PBE0-D3(BJ) predicts that gaseous CuCl(NH3) has a central-atom-to-ligand Cu-Cl distance of 2.060 Å, a central-atom-to-ligand Cu-N distance of 1.914 Å, an intrinsic atomic orbital charge on the central Cu of 0.52 e and a net Bader charge on the Cu center of 0.50 e. ωB97X-D3(BJ) predicts that the gas-phase insertion CuCl + SiCl2 → Cu(SiCl3) has a product Cu-Cl distance for the bond that was broken of 3.58 Å, a Mayer bond order between the formerly bonded Cu and Cl atoms in the product of 0.04, a Cu–Si internuclear separation for the product's new bond of 2.23 Å, a MBO(Cu–Si) for the new bond in the product of 1.04, a Si–Cl internuclear separation for the product's new bond of 2.06 Å and a MBO(Si–Cl) for the new bond in the product of 1.15. ωB97X-D3(BJ) predicts that the protonolysis reaction CuCl(g) + CH3OH(g) → Cu(CH3O)(g) + HCl(g) has a reacting Cu-Cl bond length in reactant 1 of 2.08 Å, a Mayer bond index for the Cu-Cl bond that reacts in the first reactant of 0.94, a net charge on the Cu atom in reactant 1 by Hirshfeld partitioning of 0.42 e, a H–O interatomic distance for the bond undergoing reaction in the second reactant of 0.96 Å and a Mayer bond order (MBO) of the reactive H–O bond in the second reactant of 0.98. ωB97X-D3(BJ) gives gaseous CuCl(PF3) (name: chloro(trifluorophosphine)copper) a d(Cu–Cl) of 2.087 Å, a d(Cu–P) of 2.129 Å and a Cl–Cu–P angle of 180 degrees.